Q: What does r2SCAN give for W6GaSi in Pmma?
A: The density is 16.35 g/cm³, the energy above competing phases is 42 meV/atom, the cohesive energy is 6.95 eV/atom and the states at Fermi level is 0.24 per eV per atom.